First-principles data

| formula | space group | case | functional | distance from Pd to its farthest first-shell neighbor [Å] | ε<sub>⊥</sub> (normal to the (100) plane) [%] |
|---|---|---|---|---|---|
| monoclinic PdPtNi₂O₄ | C2/m | ε_biax = +1.2% in the (100) plane | LDA | 1.964 | -0.752 |